crystal & symmetry & case & method & remark & result \\
\hline
Co3Pt2Ni3 & P4mm & - & EAM (force field) & - & Hill shear modulus 60.83 GPa; Hill-averaged Young's modulus 165.7 GPa; stiffness matrix element C11 243.2 GPa; stiffness matrix element C12 179.3 GPa; stiffness matrix element C13 179.3 GPa; stiffness matrix element C33 242.0 GPa \\
Al2B4N5As & P3m1 & - & PBE+D3(BJ) & - & formation energy from the elements -0.6 eV atom⁻¹ \\
GaAlAsSb & R3m & (0001) biaxial strain, ε∥ = +3%, ε⊥ = 0 & HSE06@PBE & - & theoretical VBM–CBM gap 0.7 eV \\
Ba2NdPaO6 & Fm-3m & - & MACE-MPA-0 (machine-learned potential) & without LO-TO splitting & highest Γ-point phonon frequency 739 cm-1 \\
Ag3Cu3Sb2 & Pmm2 & - & DFT-LDA & - & calculated density 9.673 g/cc; avg. NN distance rNN 2.662 Å; lattice parameter along the a axis 4.247 Å; lattice constant b 5.654 Å; lattice parameter c 5.417 Å; average Sb-site bond length (12 nearest neighbors) 2.902 Å \\
Ca2BiH & P-6m2 & at 6 gigapascals & r²SCAN & - & hole effective mass mh* harmonically averaged over directions 0.960 mₑ \\
zinc-blende SiGe & F-43m & at 4 GPa & PW91 & - & Hill shear modulus 56.27 GPa; Hill-averaged Young's modulus 138.9 GPa; stiffness matrix element C11 142.8 GPa; stiffness matrix element C12 59.41 GPa; stiffness matrix element C44 68.77 GPa \\
Mn2NiPd & P4/mmm & - & r²SCAN & - & formation energy from the elements -0.3 eV atom⁻¹ \\